Calculated properties

formula & symmetry & case & functional & remark & result \\
\hline
rutile GeO2 & P42/mnm & Sc on Ge's site, net spin 1 μB at charge 0 and 0 μB at charge -1 & HISS & this method missed its lab check & (0/−) charge transition level above the VBM 0.84 eV; (0/−) charge transition level below the CBM 4.20 eV \\
diamond cubic Si & Fd-3m & Ge on Si's site next to Zn on Si's site, net spin 1 μB at charge -1 and 0 μB at charge -2 & DD-r2SCAN & - & (−/2−) charge transition level above the VBM 0.67 eV; (−/2−) charge transition level below the CBM 0.48 eV \\
extra cobalt atom in sp² amorphous BN & - & cell average, taking the minimum-energy configuration from each cell & PBEsol on r2SCAN geometries & not checked against measurements; the glass is a bond-switching model; the guest binds to a flaw of the glass in some cells & (+/−) charge transition level above the VBM 0.69 eV \\
MgZnO2 & Pmc21 & Si on O's site, an ordered alloy, on the 2a site with 2 Mg + 2 Zn neighbours at a mean 1.98 Å & r2SCAN with HSE06 band edges & an unsure finite-size correction; the host's gap may be too narrow & (6+/4+) charge transition level above the VBM 1.07 eV; (6+/4+) charge transition level below the CBM 2.80 eV \\
interstitial Co atom in organosilicate glass (SiCOH) with 25% CH$_{2}$ bridges & - & cell average, taking the minimum-energy configuration from each cell & DD-PBE0 on r2SCAN geometries & not checked against measurements; the glass is a bond-switching model & (2+/+) charge transition level above the VBM 3.23 eV; (+/0) charge transition level above the VBM 4.67 eV; (0/−) charge transition level above the VBM 6.43 eV \\
ordered Ga$_{0.875}$Al$_{0.125}$As & F$\bar{4}$3m, #216 & $\mathrm{Mo_{i}}$ defect, ordered alloy & HSE06 & a lower state may be missing; spin-orbit coupling matters here, and is left out; less sure for a partly filled d or f shell; this method missed its lab check & (2+/+) charge transition level above the VBM 0.36 eV; (2+/+) charge transition level below the CBM 1.13 eV; (+/0) charge transition level above the VBM 0.85 eV; (+/0) charge transition level below the CBM 0.63 eV \\
Al7BN8 & Cm & Bi on Al's site, an ordered alloy, on the 4b site with 4 N neighbours at a mean 1.88 Å & r2SCAN with HSE06 band edges & spin-orbit coupling matters here, and is left out; the carriers may be the host's own; a charge may not be stable; the host's gap may be too narrow & (−/2−) charge transition level above the VBM 4.73 eV; (−/2−) charge transition level below the CBM 0.35 eV \\
wurtzite aluminium nitride & - & $\mathrm{Si_{Al}}$-$\mathrm{V_{Al}}$ associate, net spin moment: 1 μB for charge -1, 0 μB for charge -2, metastable defect configuration for charge -1 & HISS & this method missed its lab check & (−/2−) charge transition level above the VBM 3.00 eV; (−/2−) charge transition level below the CBM 3.62 eV \\
nickel interstitial in amorphous La$_{2}$Si$_{2}$O$_{7}$ & - & cell average, taking the minimum-energy configuration from each cell & r2SCAN & not checked against measurements; a learned potential made the glass & (3+/2+) charge transition level above the VBM 0.49 eV; (2+/+) charge transition level above the VBM 2.07 eV; (+/0) charge transition level above the VBM 3.20 eV; (0/−) charge transition level above the VBM 4.13 eV \\
Nb on W's site beside F on Se's site in free-standing monolayer 2H-WSe2 & - & - & dielectric-dependent range-separated hybrid r2SCAN & such values missed their lab check & (0/−) charge transition level above the VBM 2.13 eV; (0/−) charge transition level below the CBM 0.45 eV; vacuum-aligned ε(0/-1) -3.64 eV \\
ordered Mg$_{0.125}$Zn$_{0.875}$Se & F$\bar{4}$3m, #216 & $\mathrm{Cr_{i}}$ defect, ordered alloy & HSE06 & a lower state may be missing; less sure for a partly filled d or f shell; the host's gap may be too narrow; this method missed its lab check & (2+/+) charge transition level above the VBM 0.93 eV; (2+/+) charge transition level below the CBM 1.57 eV \\
luzonite Ga$_{0.75}$Al$_{0.25}$As & P$\bar{4}$3m, #215 & $\mathrm{Sb_{Al}}$ defect, ordered alloy & G₀W₀@r2SCAN + r2SCAN relaxation energies & not converged with the cell's size; not checked against measurements & (2+/+) charge transition level above the VBM 0.94 eV; (+/0) charge transition level above the VBM 1.35 eV \\
B-diniobium pentoxide & - & $\mathrm{Bi_{Nb}}$ defect & r2SCAN with HSE06 band edges + a polaron self-interaction correction & spin-orbit coupling matters here, and is left out; the host's gap is unsure; the carriers probably lie mostly on the host's atoms & (+/0) charge transition level above the VBM 0.70 eV; (+/0) charge transition level below the CBM 3.36 eV \\
zinc-blende gallium monoarsenide & F$\bar{4}$3m, #216 & $\mathrm{Te_{As}}$-$\mathrm{V_{As}}$ associate, total magnetic moment 1 μB for q = +1 and 0 μB for q = 0 & HISS & one charge is never the lowest (negative U); this method missed its lab check & (+/0) charge transition level above the VBM 0.64 eV; (+/0) charge transition level below the CBM 1.07 eV \\
ferroelectric lithium metatantalate & - & $\mathrm{Pd_{Ta}}$ defect & G₀W₀@r2SCAN + r2SCAN relaxation energies & less sure for a partly filled d or f shell; a charge may not be stable; the host's gap is unsure; not converged with the cell's size; not checked against measurements & (−/2−) charge transition level above the VBM 3.31 eV \\
cubic BAs & F-43m & Ti on B's site, in its lowest form at each charge & r2SCAN & not checked against measurements & (+/0) charge transition level above the VBM 0.43 eV; linear pressure coefficient of ε(+1/0) − E$_{VBM}$ 38 meV/GPa; d(E$_{C}$ − E$_{T}$)/dp, +1/0 level -45 meV/GPa \\
an extra Ir atom in organosilicate glass (SiCOH) with one methyl group to three Si & - & mean over cells' lowest sites & PBEsol on r2SCAN geometries & not checked against measurements; the glass is a bond-switching model; inside a band & (2+/+) charge transition level above the VBM -0.68 eV \\
beta-gallium sesquioxide & - & $\mathrm{Zn_{Ga}}$-$\mathrm{Zr_{Ga}}$ associate, minimum-energy configuration at every charge state & HSE06 & its two charges lie on unlike sites or axes; not checked against measurements & (+/0) charge transition level above the VBM 0.61 eV; linear pressure coefficient of ε(+1/0) − E$_{VBM}$ 0 meV/GPa; d(E$_{C}$ − E$_{T}$)/dp, +1/0 level 47 meV/GPa \\
zircon-type hafnium(IV) silicate & - & $\mathrm{Si_{Hf}}$-$\mathrm{V_{O}}$ associate, minimum-energy configuration at every charge state & DD-r2SCAN & not checked against measurements & (0/−) charge transition level above the VBM 5.66 eV; linear pressure coefficient of ε(0/-1) − E$_{VBM}$ 49 meV/GPa; d(E$_{C}$ − E$_{T}$)/dp, 0/-1 level -25 meV/GPa \\
Si on S's site in free-standing monolayer 1T-ZrS2 & - & - & r2SCAN+rVV10 with spin–orbit coupling & depends on the cell's size; a carrier spreads over the cell; one charge is never the lowest in HSE06 (negative U); such values missed their lab check & (0/−) charge transition level above the VBM 1.55 eV; (0/−) charge transition level below the CBM -0.06 eV; vacuum-aligned ε(0/-1) -5.21 eV \\
ordered Ga$_{0.25}$Al$_{0.75}$P & P$\bar{4}$3m, #215 & $\mathrm{Ru_{i}}$ defect, ordered alloy & HSE06 & a lower state may be missing; less sure for a partly filled d or f shell; a charge may not be stable; this method missed its lab check & (0/2−) charge transition level above the VBM 2.13 eV; (0/2−) charge transition level below the CBM 0.17 eV \\
single-atom Al adsorbate on free-standing puckered SnS monolayer & - & - & dielectric-dependent range-separated hybrid r2SCAN & one charge is never the lowest in HSE06 (negative U); such values missed their lab check & (+/0) charge transition level above the VBM 2.00 eV; (+/0) charge transition level below the CBM 1.08 eV; vacuum-aligned ε(+1/0) -3.67 eV; (0/−) charge transition level above the VBM 2.06 eV; (0/−) charge transition level below the CBM 1.02 eV; vacuum-aligned ε(0/-1) -3.61 eV \\
Si2N2O & Cmc21 & P on Si's site, net spin 0 μB at charge +1 and 1 μB at charge 0 & r2SCAN & one charge is never the lowest (negative U); this method missed its lab check & (+/0) charge transition level above the VBM 4.61 eV; (+/0) charge transition level below the CBM 1.02 eV \\
InAl3P4 & P-43m & interstitial Si, an ordered alloy & r2SCAN with HSE06 band edges & a lower state may be missing; the guest may have taken a host atom's site; an unsure finite-size correction; the host's gap may be too narrow & (4+/2+) charge transition level above the VBM 0.69 eV; (4+/2+) charge transition level below the CBM 1.72 eV \\
rhodium interstitial in amorphous GeS$_{2}$ & - & cell average, taking the minimum-energy configuration from each cell & r2SCAN & not checked against measurements; a learned potential made the glass; the guest binds to a flaw of the glass in some cells & (+/0) charge transition level above the VBM 0.63 eV; (0/−) charge transition level above the VBM 0.74 eV \\
hexagonal moly disilicide & - & $\mathrm{Mn_{i}}$ defect & DD-RSH-CAM & an unsure finite-size correction; a lower state may be missing; less sure for a partly filled d or f shell; a charge may not be stable; this method missed its lab check & (+/−) charge transition level above the VBM 0.04 eV; (+/−) charge transition level below the CBM 0.32 eV \\
monoclinic HfO2 & P21/c & Ba on Hf's site next to interstitial H, net spin 0 μB at charge +1 and 1 μB at charge 0 & HISS & one charge is never the lowest (negative U); this method missed its lab check & (+/0) charge transition level above the VBM 2.08 eV; (+/0) charge transition level below the CBM 4.50 eV \\
ordered PbZr$_{0.5}$Ti$_{0.5}$O$_{3}$ & R3m, #160 & $\mathrm{Pd_{Pb}}$ defect, site 3a, first coordination shell 9 × O, average site–O distance 2.77 Å & HSE06 & a lower state may be missing; less sure for a partly filled d or f shell; the host's gap is unsure & (0/−) charge transition level above the VBM 2.39 eV; (0/−) charge transition level below the CBM 1.53 eV; (−/2−) charge transition level above the VBM 2.85 eV; (−/2−) charge transition level below the CBM 1.07 eV \\
Co adsorbed on free-standing monolayer 1T-SnS$_{2}$ & - & - & r2SCAN+rVV10 & at one charge the adatom has sunk in, nearly as a split interstitial; such values missed their lab check & (2+/+) charge transition level above the VBM -0.50 eV; (2+/+) charge transition level below the CBM 2.46 eV; vacuum-aligned ε(+2/+1) -7.62 eV \\
cubic diamond (carbon) & - & $\mathrm{C_{i}}$ defect, net spin moment: 1 μB for charge -1, 0 μB for charge -2, metastable defect configuration for charge -2 & HSE06 & one charge would lose its carrier to a band & (−/2−) charge transition level above the VBM 5.39 eV; (−/2−) charge transition level below the CBM -0.10 eV \\
InAlP2 & P-4m2 & Ir on In's site & HSE06 & spin-orbit coupling matters here, and is left out; less sure for a partly filled d or f shell; a charge may not be stable & (2+/+) charge transition level above the VBM 0.17 eV; (2+/+) charge transition level below the CBM 2.09 eV; (−/2−) charge transition level above the VBM 1.98 eV; (−/2−) charge transition level below the CBM 0.28 eV \\
hexagonal gallium mononitride & - & $\mathrm{Li_{Ga}}$-$\mathrm{S_{N}}$ associate, minimum-energy configuration at every charge state & DD-r2SCAN & its two charges lie on unlike sites or axes; not checked against measurements & (0/−) charge transition level above the VBM 1.10 eV; linear pressure coefficient of ε(0/-1) − E$_{VBM}$ -6 meV/GPa; d(E$_{C}$ − E$_{T}$)/dp, 0/-1 level 44 meV/GPa \\